DFT results

r2SCAN+rVV10 gives an M-phase (P21/c) Hf<sub>0.5</sub>Zr<sub>0.5</sub>O<sub>2</sub> (011) film with 8 layers of metal ions and vacuum on both sides (Hf planes alternating with Zr planes, H<sub>2</sub>O coverage: 4 per 38 Å² cell on each face) (remark: not checked against measurements) an energy relative to the bulk monoclinic (P21/c) phase and free H2O at 0 K of -155.7 meV per cation.

r2SCAN on r2SCAN+rVV10 geometries predicts that a freestanding (101)-oriented tetragonal HfO<sub>2</sub> (P42/nmc) thin film with a thickness of 3 cation layers (H<sub>2</sub>O adsorbed on both surfaces at 4 per 45 Å² each, indexed to lattice parameters 3.6, 3.6 and 5.2 Å) (remark: not checked against measurements; it may have no barrier to the lower form; only metastable) has an energy relative to the bulk monoclinic (P21/c) phase and free H2O at 0 K of -4.7 meV per cation.

r2SCAN on r2SCAN+rVV10 geometries gives a free-standing ZrO<sub>2</sub> slab (parent phase: polar orthorhombic Pca21, orientation: (010), cation layers: 6) (polar axis along c, 1 H<sub>2</sub>O adsorbed on each surface per 27 Å² cell) (remark: not checked against measurements) an energy relative to the bulk monoclinic (P21/c) phase and free H2O at 0 K of 269.8 meV per cation and an energy of the crystal that it was cut from relative to the bulk monoclinic (P21/c) phase of 50.0 meV per cation.